crystal; case; functional; remark; result
clean Ge(111)-2×2 with adatoms; "reaction SiH2Cl2(g) → SiHCl2* + H* (dissociative adsorption; SiHCl2 goes to the Ge rest atom and H to the Ge adatom) at an adatom and the nearest rest atom (bare Ge and bare Ge), 1.66 nm² cell"; rev-vdW-DF2//r²SCAN+rVV10; not checked against measurements; "adsorption energy before reaction (negative if bound) -0.37 eV; reaction energy (from the separated reactants to the product) -0.12 eV; reaction energy (from the separated reactants to the product, at the best site found) -0.60 eV"
otherwise hydrogen-terminated 4H-SiC(000-1) surface with steps one bilayer high; "reaction SiHCl3(g) → SiHCl2* + Cl* (dissociative adsorption; SiHCl2 goes to the C atom and Cl to the Si atom) at an atom of a step's edge and the lower terrace's nearest (bare Si and bare C), slab model with a 2.62 nm² lateral cell"; r²SCAN+rVV10; not checked against measurements; "adsorption energy before reaction (negative if bound) -0.41 eV; reaction energy (from the separated reactants to the product) -1.97 eV"
mono-H-terminated Si(111), one H per top-layer Si; etch step (*Si)3SiH + Br2(g) → (*Si)3SiBr + HBr(g) (Br2 replacing H), periodic surface cell, 1.15 nm² in area; r²SCAN+rVV10; not checked against measurements; "adsorption energy before reaction (negative if bound) -0.32 eV; reaction energy (from the separated reactants to the separated products, at the best site found) -2.01 eV"
bare (10-10) surface of GaN; etch step COF2(g) → COF (on 1 Ga and 1 N) + F (on 1 Ga) (COF2 breaking its C-F bond), simulation box with 0.99 nm² in-plane area; rev-vdW-DF2//r²SCAN+rVV10; "not checked against measurements; the path starts from an adduct"; adsorption energy before reaction (negative if bound) -1.95 eV
amorphous SiO2 with 4.1 × 10¹⁴ Si-CH3 groups/cm²; etch step (*O)3Si(CH3) + HCl(g) → (*O)3SiCl + CH4(g) (HCl replacing CH3), surface Si with pre-reaction bonds to O of 1.62, 1.64 and 1.67 Å and to C of 1.85 Å, of which the 1.85 Å one breaks, lateral cell area 1.45 nm²; RPBE//r²SCAN+rVV10; "not checked against measurements; one patch of a glass that a learned potential made; one site of one small amorphous model"; adsorption energy before reaction (negative if bound) -0.04 eV
β-Si3N4(0001) slab capped with 6.0 NH2/nm² and 6.0 NH/nm²; "etch step (*N)2(*NH)SiF + H2O(g) → (*N)2SiF(OH)···*NH2 (H2O adding across the Si-N back bond (to *NH); biaxially strained by -2%), simulation box with 1.44 nm² in-plane area"; RPBE//r²SCAN+rVV10; not checked against measurements; "adsorption energy before reaction (negative if bound) -0.15 eV; reaction energy (from the separated reactants to the product) 1.31 eV"
H-covered Si(001)-2×1; "reaction SiH4(g) + H* → SiH3* + H2(g) (exchange with a surface group; the two bonds swap partners) at a surface Ge atom next to Si, 2.36 nm² cell"; rev-vdW-DF2//r²SCAN+rVV10; not checked against measurements; "adsorption energy before reaction (negative if bound) -0.19 eV; reaction energy (from the separated reactants to the separated products) -0.33 eV; reaction energy (from the separated reactants to the adsorbed products, before desorption) -0.37 eV; desorption energy of the gaseous product 0.04 eV"
α-AlF3(01-12) at its fivefold-coordinated site; ligand transfer F* + Hhfac → hfac* + HF, which hands hfac to a top Al atom (originally bonded to 5 F), periodic surface cell, 1.92 nm² in area; rev-vdW-DF2//r²SCAN+rVV10; not checked against measurements; "adsorption energy before reaction (negative if bound) -1.52 eV; reaction energy (from the separated reactants to the separated products) -0.86 eV"
clean Ge(001)-2×1; "reaction BH3(g) → BH2* + H* (dissociative adsorption; BH2 goes to the Ge atom and H to the Ga atom) at the two atoms of one dimer (bare Ge and bare Ga), 2.56 nm² cell"; HSE06-D3(BJ)//r²SCAN+rVV10; not checked against measurements; "adsorption energy before reaction (negative if bound) -1.49 eV; reaction energy (from the separated reactants to the product) -0.88 eV; reaction energy (from the separated reactants to the product, at the best site found) -1.46 eV"
InP(100)-(2×2), ending in P dimers with one H each; etch step *PH + HF(g) → F (on 2 In) + *PH-H (HF splitting its H-F bond), periodic surface cell, 1.39 nm² in area; rev-vdW-DF2//r²SCAN+rVV10; not checked against measurements; "adsorption energy before reaction (negative if bound) -0.33 eV; reaction energy (from the separated reactants to the product) -0.52 eV"